Computed values

r2SCAN+rVV10 gives (cyclopentadienyl)tris(dimethylamido)hafnium adsorbed on a full inhibitor layer of HCOOH (bound by HCOOH → CHO2* + ½ H2; 7.6 per nm²), less one molecule per cell, on clean (0001) facet of Ru (supercell area of 1.57 nm²) (remark: not checked against measurements) a molecular adsorption energy (negative if bound) of -1.09 eV.
rev-vdW-DF2//r2SCAN+rVV10 gives (cyclopentadienyl)tris(dimethylamido)hafnium adsorbed on a full inhibitor layer of methanesulfonic acid (bound by MeSO3H → CH3SO3* + ½ H2; 6.1 per nm²) on clean (110) facet of W (supercell area of 1.48 nm²) (remark: not checked against measurements) a molecular adsorption energy (negative if bound) of -0.73 eV.